Simulation summary

Calculations on Ga₆As₃P₂Sb in Cm with PBEsol+D3(BJ) (remark: doubtful: it includes the strain energy of another functional's geometry) yield an alloy formation enthalpy from the Cm parent compounds Ga₆P₅Sb and Ga₆As₅Sb of 14.52 meV per atom.